First-principles data

At the r²SCAN level, titanium tantalum nitride (TiTaN3) [R3c, #161] shows an incompressibility of 258 GPa.
According to PBEsol, Ti7C4Bi3 [Immm, #71] has an incompressibility of 93 GPa.
According to r2SCAN+rVV10, Li4MgIn2GeTe2S6 [P2] has an incompressibility of 41 GPa.
According to r2SCAN+rVV10, GdSBr [Pmmn, #59] has an incompressibility of 25 GPa.
At the r²SCAN level, the Ni-Pt compound Ni5Pt4 [C2/m, #12] shows an incompressibility of 222 GPa.
At the r2SCAN+U level, nickel(II) dichromate [C2/c, #15] shows an incompressibility of 54 GPa.
According to r²SCAN, ScZr11N16 [C2/m] has an incompressibility of 185 GPa.
According to r²SCAN, KLa6Hf10Se6S20 [C2/m, #12] has an incompressibility of 35 GPa.
According to r²SCAN, Co5Ga4Ge [C2/m] has an incompressibility of 186 GPa.
According to r²SCAN, Sc3CO2 [C2/m] has an incompressibility of 179 GPa.
At the r²SCAN level, U2ZrO4Cl8 [P-1, #2] shows an incompressibility of 18 GPa.
According to r2SCAN+rVV10, ordered Sc2Te0.5Se2.5 [Fdd2, #43] has an incompressibility of 53 GPa.
At the r²SCAN level, rubidium copper selenide (RbCu3Se2) [P-3m1, #164] shows an incompressibility of 19 GPa.
According to PBEsol, Ba4La2Cu5TaO14 [P4/mbm, #127] has an incompressibility of 110 GPa.
At the r²SCAN level, ordered Ge0.75Si0.25O2 [P3121, #152] shows an incompressibility of 43 GPa.
According to r²SCAN, Cd2P5 [F-43m] has an incompressibility of 53 GPa.